First-principles data

[Boltzmann equation in r2SCAN] trigonal Ge₅Te₆ (space group P3̄1c), temperature: 300: mode-averaged phonon linewidth normalized by frequency at 300 K with the r2SCAN meta-GGA = 9.2 %
[Boltzmann equation in r2SCAN] monoclinic Cu₄GeS₄ (space group P2₁/c): mode-averaged phonon linewidth normalized by frequency at 300 K with the r2SCAN meta-GGA = 8.0 %
[Boltzmann equation in r2SCAN] rhombohedral CuGeAsSe (space group R3m): mode-averaged phonon linewidth normalized by frequency at 300 K with the r2SCAN meta-GGA = 1.5 %
[Boltzmann equation in r2SCAN] rhombohedral LiLuTeS (space group R3m): mode-averaged phonon linewidth normalized by frequency at 300 K with the r2SCAN meta-GGA = 12.5 %
[Boltzmann equation in r2SCAN] orthorhombic barium indium nitride Ba₃InN (space group Amm2), temperature: 300: mode-averaged phonon linewidth normalized by frequency at 300 K with the r2SCAN meta-GGA = 5.5 %, fraction of the phonon thermal conductivity carried by interband tunneling at 300 K (r2SCAN BTE) = 10.98 %
[Boltzmann equation in r2SCAN] cubic calcium aluminum oxide Ca₄Al₆O₁₃ (space group I4̄3m): mode-averaged phonon linewidth normalized by frequency at 300 K with the r2SCAN meta-GGA = 1.4 %
[Boltzmann equation in r2SCAN] Tl2SnTe3 (space group Pnma): mode-averaged phonon linewidth normalized by frequency at 300 K with the r2SCAN meta-GGA = 9.4 %
[Boltzmann equation in r2SCAN] monoclinic Cu₂SnSe₂S (space group Cc), temperature: 300: mode-averaged phonon linewidth normalized by frequency at 300 K with the r2SCAN meta-GGA = 3.9 %, fraction of the phonon thermal conductivity carried by interband tunneling at 300 K (r2SCAN BTE) = 4.41 %
[Boltzmann equation in r2SCAN] orthorhombic tin telluride Sn₃Te₄ (space group Cmmm), temperature: 300: mode-averaged phonon linewidth normalized by frequency at 300 K with the r2SCAN meta-GGA = 5.7 %, fraction of the phonon thermal conductivity carried by interband tunneling at 300 K (r2SCAN BTE) = 20.00 %